Computed values

- Al8Mo3 [C2/m], vacancy-mediated Mo self-diffusion jump, 3.63 Å hop between equivalent Mo 2a sites, jump vector (0, -1, 0) in fractional coordinates, β = 101°: GGA-PBEsol (remark: not checked against measurements; not relaxed in its magnetic state; another atom leaves its site on the way) energy barrier E_b 6.88 eV
- W5Si3 [I4/mcm], vacancy-mediated Si self-diffusion jump, 3.79 Å hop from Si 4a to Si 8h, jump vector (0.33, -0.17, -0.25) in fractional coordinates: GGA-PBEsol (remark: not checked against measurements) energy barrier E_b 4.94 eV, energy barrier for the reverse jump 5.71 eV
- CaSi2 [R-3m], jump of one host Si atom into a neighboring Si vacancy, 2.38 Å jump with fractional vector -0.33, 0.33, 0.03, from the 6c Si site whose nearest neighbor is Si at 2.38 Å to an equivalent one: RPBE (remark: not checked against measurements) energy barrier E_b 0.27 eV
- PtSi [Pnma], vacancy-mediated Si self-diffusion jump, migration path of 3.41 Å, initial-to-final site vector (-0.5, 0, 0.33) in crystal coordinates: RPBE (remark: not checked against measurements; the crystal distorts easily, so it may depend on the cell) energy barrier E_b 1.51 eV
- TiSi2 [Cmcm], jump of one host Ti atom into a neighboring Ti vacancy, 3.53 Å jump with fractional vector 1, 0, 0: GGA-PBEsol (remark: not checked against measurements) energy barrier E_b 5.65 eV
- W [Im-3m], vacancy-mediated jump of one V solute atom into an adjacent vacant W site, migration path of 2.74 Å, initial-to-final site vector (0.5, 0.5, 0.5) in crystal coordinates: RPBE (remark: not checked against measurements) energy barrier E_b 1.40 eV
- CuAl [C2/m], vacancy-mediated Cu self-diffusion jump, diffusion step of 2.63 Å between Cu sites, from 4i (closest atom Al, 2.38 Å away) to 4i (closest atom Al, 2.49 Å away), displacement -0.15, 0, -0.47 in lattice coordinates, cell setting with β = 125°: RPBE (remark: not checked against measurements) energy barrier E_b 0.83 eV, energy barrier for the reverse jump 0.69 eV
- Ta2Si [I4/mcm], vacancy-mediated Ta self-diffusion jump, migration path of 2.85 Å, initial-to-final site vector (0.33, -0.33, 0) in crystal coordinates: r2SCAN meta-GGA (remark: not checked against measurements) energy barrier E_b 1.49 eV
- Pt2Al3 [P-3m1], vacancy-mediated Pt self-diffusion jump, migration path of 2.98 Å, initial-to-final site vector (0.33, 0.67, -0.33) in crystal coordinates: r2SCAN meta-GGA (remark: not checked against measurements) energy barrier E_b 3.14 eV
- Au [Fm-3m], migration of a substitutional Ru impurity atom into a neighboring V_Au, migration path of 2.92 Å, initial-to-final site vector (0, 0.5, 0.5) in crystal coordinates: r2SCAN meta-GGA (remark: not checked against measurements; sensitive to the k-points; not relaxed in its magnetic state; may depend on the cell's size) energy barrier E_b 0.90 eV
- NiSi [Pnma], vacancy-mediated Ni self-diffusion jump, migration path of 2.69 Å, initial-to-final site vector (-0.02, -0.5, -0.38) in crystal coordinates: GGA-PBEsol (remark: not checked against measurements) energy barrier E_b 2.06 eV
- Ru [P63/mmc], migration of a substitutional Ge impurity atom into a neighboring V_Ru, migration path of 2.7 Å, initial-to-final site vector (1, 1, 0) in crystal coordinates: GGA-PBEsol (remark: not checked against measurements) energy barrier E_b 0.57 eV